scalar-relativistic r2SCAN run on isolated neutral Ti–W diatomic system, lowest electronic state found finished: HOMO energy at 1.3 Å = -3.23 eV, HOMO energy at 1.4 Å = -2.80 eV, HOMO energy at 1.5 Å = -3.50 eV, HOMO energy at 1.6 Å = -3.53 eV, HOMO energy at 1.8 Å = -3.86 eV, HOMO energy at 2 Å = -3.72 eV
scalar-relativistic r2SCAN run on isolated neutral Li–W diatomic system, lowest electronic state found finished: HOMO energy at 1.5 Å = -4.90 eV, HOMO energy at 1.6 Å = -4.12 eV, HOMO energy at 1.8 Å = -3.97 eV, HOMO energy at 2 Å = -3.91 eV, HOMO energy at 2.2 Å = -3.81 eV
scalar-relativistic r2SCAN run on an isolated pair of neutral Sb and Xe atoms, lowest electronic state found finished: HOMO energy at 3.75 Å = -5.53 eV, HOMO energy at 4 Å = -5.67 eV
scalar-relativistic r2SCAN run on isolated neutral Si–In diatomic system, lowest electronic state found finished: HOMO energy at 0.25 Å = -5.83 eV, HOMO energy at 0.3 Å = -6.67 eV, HOMO energy at 0.35 Å = -4.55 eV, HOMO energy at 0.4 Å = -1.31 eV, HOMO energy at 0.45 Å = -1.44 eV, HOMO energy at 0.5 Å = -1.42 eV